Simulation summary

| Crystal | Symmetry | measured | Theory | Remark | Result |
|---|---|---|---|---|---|
| hexagonal Au₃Cr₇O₁₂ | P6₃/mcm | - | r²SCAN+U | the magnetic order is undecided | largest site-resolved magnetic moment 2.44 μ_B; saturation magnetisation μ_0M_s 0.00 T; energy gain of the FM state over the most stable alternative spin configuration -48 meV per magnetic atom |
| tetragonal TaVO₄ | I4₁/a | - | r²SCAN+U | - | largest site-resolved magnetic moment 1.55 μ_B; saturation magnetisation μ_0M_s 0.35 T; energy gain of the FM state over the most stable alternative spin configuration 1 meV per magnetic atom |
| orthorhombic CoO₂ | Pbcn | - | r²SCAN | - | largest site-resolved magnetic moment 0.45 μ_B; saturation magnetisation μ_0M_s 0.46 T; magnitude of the spin polarisation P at the Fermi energy 100 %; energy gain of the FM state over the most stable alternative spin configuration 45 meV per magnetic atom |
| tetragonal VWO₄ | I4₁md | - | r²SCAN+U | - | largest site-resolved magnetic moment 1.56 μ_B; saturation magnetisation μ_0M_s 0.53 T; energy gain of the FM state over the most stable alternative spin configuration 4 meV per magnetic atom |
| triclinic (H₃O)Mn₇FeO₁₆ | P1 | - | r²SCAN+U | - | largest site-resolved magnetic moment 3.89 μ_B; saturation magnetisation μ_0M_s 0.00 T; energy gain of the FM state over the most stable alternative spin configuration -28 meV per magnetic atom |
| monoclinic Mo₂C₈O₂NCl₄ | P2/m | - | r²SCAN+rVV10 | the magnetic order is undecided | largest site-resolved magnetic moment 0.07 μ_B; saturation magnetisation μ_0M_s 0.01 T; magnitude of the spin polarisation P at the Fermi energy 3 %; energy gain of the FM state over the most stable alternative spin configuration 2 meV per magnetic atom |
| YCrS3 | Pnma | - | r²SCAN | - | largest site-resolved magnetic moment 2.68 μ_B; saturation magnetisation μ_0M_s 0.00 T; energy gain of the FM state over the most stable alternative spin configuration -9 meV per magnetic atom |
| trigonal Nb₂V₄O₉ | P3c1 | - | r²SCAN+U | - | largest site-resolved magnetic moment 2.03 μ_B; saturation magnetisation μ_0M_s 0.00 T; energy gain of the FM state over the most stable alternative spin configuration -181 meV per magnetic atom |
| triclinic InV₇O₁₈ | P1̄ | - | r²SCAN+U | the magnetic order is undecided | largest site-resolved magnetic moment 1.39 μ_B; saturation magnetisation μ_0M_s 0.06 T; energy gain of the FM state over the most stable alternative spin configuration 0.0 meV per magnetic atom |
| Zr6AsS4 | C2/m | - | r²SCAN | the magnetic order is undecided | largest site-resolved magnetic moment 0.09 μ_B; saturation magnetisation μ_0M_s 0.04 T; magnitude of the spin polarisation P at the Fermi energy 32 %; energy gain of the FM state over the most stable alternative spin configuration 2 meV per magnetic atom |
| VMn2Co3Ge3 | Ima2 | - | r²SCAN | - | largest site-resolved magnetic moment 3.54 μ_B; saturation magnetisation μ_0M_s 1.16 T; magnitude of the spin polarisation P at the Fermi energy 18 %; energy gain of the FM state over the most stable alternative spin configuration 63 meV per magnetic atom |
| orthorhombic CoNiH₂ | Pmma | - | r²SCAN | - | largest site-resolved magnetic moment 1.47 μ_B; saturation magnetisation μ_0M_s 0.00 T; magnitude of the spin polarisation P at the Fermi energy 0.00 %; energy gain of the FM state over the most stable alternative spin configuration -15 meV per magnetic atom |
| tetragonal Ni₅Cu₂Be₅Zn₂ | P4mm | - | r²SCAN | - | largest site-resolved magnetic moment 0.10 μ_B; saturation magnetisation μ_0M_s 0.01 T; magnitude of the spin polarisation P at the Fermi energy 7 % |
| Li2MgMn3GeAs2 | Cmme | - | r²SCAN | - | largest site-resolved magnetic moment 3.79 μ_B; saturation magnetisation μ_0M_s 0.00 T; energy gain of the FM state over the most stable alternative spin configuration -344 meV per magnetic atom |
| Co4Pt5 | I4/mmm | - | r²SCAN | - | largest site-resolved magnetic moment 2.19 μ_B; saturation magnetisation μ_0M_s 0.96 T; magnitude of the spin polarisation P at the Fermi energy 42 %; energy gain of the FM state over the most stable alternative spin configuration 94 meV per magnetic atom |
| triclinic Bi₂₅FeO₃₉ | P1 | - | r²SCAN+U | the magnetic order is undecided | largest site-resolved magnetic moment 3.76 μ_B; saturation magnetisation μ_0M_s 0.05 T; energy gain of the FM state over the most stable alternative spin configuration 0.0 meV per magnetic atom |
| orthorhombic Bi₈Ni₈O₂₃ | Pmn2₁ | - | r²SCAN | - | largest site-resolved magnetic moment 1.61 μ_B; saturation magnetisation μ_0M_s 0.00 T; energy gain of the FM state over the most stable alternative spin configuration -37 meV per magnetic atom |
| Hf2Co2SnSb | P-4m2 | - | r²SCAN | the magnetic order is undecided | largest site-resolved magnetic moment 0.47 μ_B; saturation magnetisation μ_0M_s 0.00 T; magnitude of the spin polarisation P at the Fermi energy 0.00 %; energy gain of the FM state over the most stable alternative spin configuration -4 meV per magnetic atom |
| cubic Pb₂Mn₃O₈ | P2₁3 | - | r²SCAN | the magnetic order is undecided | largest site-resolved magnetic moment 2.44 μ_B; saturation magnetisation μ_0M_s 0.00 T; energy gain of the FM state over the most stable alternative spin configuration -9 meV per magnetic atom |
| Cu2TiO4 | Imma | - | r²SCAN+U | - | largest site-resolved magnetic moment 0.69 μ_B; saturation magnetisation μ_0M_s 0.00 T; energy gain of the FM state over the most stable alternative spin configuration -26 meV per magnetic atom |
| tetragonal Ir₂Pd₄Ge | P4/mmm | - | r²SCAN | the magnetic order is undecided | largest site-resolved magnetic moment 1.03 μ_B; saturation magnetisation μ_0M_s 0.00 T; magnitude of the spin polarisation P at the Fermi energy 0.00 %; energy gain of the FM state over the most stable alternative spin configuration -4 meV per magnetic atom |
| cubic Mn₂CoPd | Fm3̄m | - | r²SCAN | - | largest site-resolved magnetic moment 3.70 μ_B; saturation magnetisation μ_0M_s 2.01 T; magnitude of the spin polarisation P at the Fermi energy 2 %; energy gain of the FM state over the most stable alternative spin configuration 87 meV per magnetic atom |
| monoclinic Ag₂Ni₃Mn₃FePt(AsO₄)₂(PO₄)₄ | C2 | - | r²SCAN+U | - | largest site-resolved magnetic moment 4.26 μ_B; saturation magnetisation μ_0M_s 0.00 T; energy gain of the FM state over the most stable alternative spin configuration -8 meV per magnetic atom |
| rhombohedral MnFe₂TiO₆ | R3 | - | r²SCAN+U | - | largest site-resolved magnetic moment 4.00 μ_B; saturation magnetisation μ_0M_s 0.56 T; energy gain of the FM state over the most stable alternative spin configuration -136 meV per magnetic atom |
| NiAs-type NiS | - | ordered moment = 1.5 μB (B8, for Ni, 0 K) | r²SCAN | - | largest site-resolved magnetic moment 1.21 μ_B; saturation magnetisation μ_0M_s 0.00 T; energy gain of the FM state over the most stable alternative spin configuration -271 meV per magnetic atom |
| triclinic Gd₂CuTiO₆ | P1̄ | - | r²SCAN+U | - | largest site-resolved magnetic moment 6.86 μ_B; saturation magnetisation μ_0M_s 0.00 T; energy gain of the FM state over the most stable alternative spin configuration -4.1 meV per magnetic atom |
| cubic Co₁₂Pt₁₇ | I4̄3m | - | r²SCAN | - | largest site-resolved magnetic moment 2.23 μ_B; saturation magnetisation μ_0M_s 0.93 T; magnitude of the spin polarisation P at the Fermi energy 55 %; energy gain of the FM state over the most stable alternative spin configuration 50 meV per magnetic atom |
| trigonal Sr₃TiV₂O₉ | P3̄m1 | - | r²SCAN | the magnetic order is undecided | largest site-resolved magnetic moment 0.77 μ_B; saturation magnetisation μ_0M_s 0.00 T; magnitude of the spin polarisation P at the Fermi energy 0.00 %; energy gain of the FM state over the most stable alternative spin configuration -3 meV per magnetic atom |
| rhombohedral Mo₄O₉F₃ | R3 | - | r²SCAN | the magnetic order is undecided | largest site-resolved magnetic moment 0.10 μ_B; saturation magnetisation μ_0M_s 0.04 T; magnitude of the spin polarisation P at the Fermi energy 21 %; energy gain of the FM state over the most stable alternative spin configuration 1 meV per magnetic atom |
| La2Mg | I4/mmm | - | r²SCAN | - | largest site-resolved magnetic moment 0.21 μ_B; saturation magnetisation μ_0M_s 0.09 T; magnitude of the spin polarisation P at the Fermi energy 16 %; energy gain of the FM state over the most stable alternative spin configuration 20 meV per magnetic atom |
| triclinic Ta₂V₄O₉ | P1̄ | - | r²SCAN+U | - | largest site-resolved magnetic moment 2.09 μ_B; saturation magnetisation μ_0M_s 0.00 T; energy gain of the FM state over the most stable alternative spin configuration -217 meV per magnetic atom |
| trigonal Mg₃Zn₃Mn₂Mo₇ON₁₄ | P3m1 | - | r²SCAN | - | largest site-resolved magnetic moment 3.92 μ_B; saturation magnetisation μ_0M_s 0.00 T; energy gain of the FM state over the most stable alternative spin configuration -171 meV per magnetic atom |